First-principles data

Task: estimate the LDA result for Ga substituting for Si in thortveitite (Sc2Si2O7) [C2/m] (1 in 6) (remark: doubtful: it includes the strain energy of another functional's geometry).
Answer: ΔE_sub 5.90 eV